We ran GGA-PBEsol on intergranular diffusion of B along the Σ9 (221)[1-10] symmetric tilt boundary in fcc Rh (remark: the same calculation in r2SCAN missed its lab check) and found that its Q along [1-10] (formation + migration) is 0.43 eV, its Q along [11-4] (formation + migration) is 2.69 eV, its activation energy in the easiest direction minus the bulk value is -1.87 eV and its segregation-corrected activation energy difference, Qgb + E_seg − Q_bulk (easiest direction) is -3.14 eV. When boundary diffusion of In in hcp Ru along the (11-21)[1-100] symmetric tilt boundary is calculated with RPBE (remark: the same calculation in r2SCAN missed its lab check), the Q along [1-100] (formation + migration) is 2.97 eV, the Q along [11-2-6] (formation + migration) is 2.99 eV, the activation energy in the easiest direction minus the bulk value is -1.46 eV and the segregation-corrected activation energy difference, Qgb + E_seg − Q_bulk (easiest direction) is -1.97 eV.